compound & space group & method & energy of formation [eV/atom] \\
\hline
SnGa$_2$Fe$_8$ & C2/m & DFT-r2SCAN & -0.01 \\
ScNbGe & I4/mmm & DFT-PBEsol & -0.69 \\
La5Ge5Si2 & C2/m & DFT-r2SCAN & -0.83 \\
zircon-type LuVO4 & I41/amd & HSE06+D3 & -3.09 \\